formula & space group & case & method & remark & result \\
\hline
hcp elemental silver & P6_3/mmc & (10-10)-plane biaxial strain: +2.4%, cell clamped out of plane & PET-OMat-S (machine-learned potential) & - & frequency of the lowest Γ-point optical mode (negative values denote imaginary frequencies) 57.15 cm-1 \\
WNb2ReS8 & Pmm2 & -2% biaxial strain in the (001) plane & GFN1-xTB (tight binding) & doubtful: it relaxed to a cell whose proportions differ from the given one's by over 8% & theoretical energy band gap 0.00 eV \\
TiZrBa2S6 & P-3m1 & (11-20)-plane biaxial strain: -3.6%, cell clamped out of plane & rev-vdW-DF2 & - & strain-induced change in total energy 25.35 meV atom⁻¹; mean biaxial stress (tension positive) -4.960 GPa \\
PtTiZr2Si4 & Pm & (100) in-plane biaxial strain of +1% & CHGNet 0.3.0 (machine-learned potential) & - & atomic volume 16.7 Å3/atom \\